Compound  Case  Theory  Remark  Mean bond length of OH bound to 3 cations (at the polarization's positive face) [Å]  Mean Bader charge of OH bound to 3 cations (at the polarization's positive face) [e]  Mean Bader charge of H2O bound to no cations (at the polarization's positive face) [e]  Mean bond length of H2O bound to 1 cation (at the polarization's positive face) [Å]  Mean Bader charge of H2O bound to 1 cation (at the polarization's positive face) [e]
a free-standing (101) film of 8 cation layers cut from polar orthorhombic (Pca21) ZrO2  polar axis c, with 5 H2O taken up on each face per 37 Å² cell  r2SCAN+rVV10  not checked against measurements; it may have no barrier to the lower form; only metastable  2.28  -0.71  -0.03  2.33  0.01